[r²SCAN] NiCu5Zn2 (Pbam): reflectivity at 450 nm = 61 %, reflectivity at 550 nm = 71 %, reflectivity at 633 nm = 73 %, reflectivity at 650 nm = 73 %
[r²SCAN] Mo3Rh2Ir3 (Immm): reflectivity at 450 nm = 67 %, reflectivity at 550 nm = 70 %, reflectivity at 633 nm = 69 %, reflectivity at 650 nm = 69 %